First-principles data

According to LDA on r²SCAN+rVV10 geometries, polar orthorhombic Pca2₁ HfO<sub>2</sub> with La on an Hf site paired with a vacant O site at the 180° domain wall on (100) (with the tetragonal pattern reversed and the polar layers in register, charge +1, defect at (0, 0, 0) and (0.25, -0.25, -0.25) of the non-polar parent's cell, 3-fold O site, one defect per 51 Å² of wall) (remark: not checked against measurements; uncorrected for its images' field, which can attract the wall) has a size of its energy difference between the two domains of 0.233 eV. According to HSE06 on r²SCAN+rVV10 geometries, a substitutional Al atom occupying the Hf site at the (011) wall between head-to-tail 90° domains in polar orthorhombic HfO<sub>2</sub> (Pca21) (b–c exchange twin via (a,c,b), q = -1, defect at x = 0, y = 0, z = 0 in the non-polar parent cell, areal defect density on the wall 1/(74 Å²)) (remark: not checked against measurements; the periodic cell distorts the wall's potential step; uncorrected for its images' field, which can attract the wall) has a size of its energy difference between the two domains of 0.001 eV.